Computed values

Measurements on Mg2Ni (hexagonal, P6222) find a formation enthalpy of -12.4 kcal/mol (298 K). When Mg2Ni (I4/mcm, no. 140) is calculated with LDA (remark: doubtful: it includes the strain energy of another functional's geometry), the E_f is -0.15 eV atom⁻¹.